First-principles data

periclase (magnesium oxide), pair made of Sc substituting for Mg and a vacant O site (Sc<sub>Mg</sub>–Va<sub>O</sub>), charge 0, spin 1/2, about C2v symmetry, nucleus: Mg with 5 O at 2.10 to 2.12 Å, 4.08 Å from the atom with the most spin by PBEsol on HSE06 geometries => quadrupole coupling eQVzz/h of ²⁵Mg 1.50 MHz, net spin on the atom (in its Voronoi cell) -0.010 electrons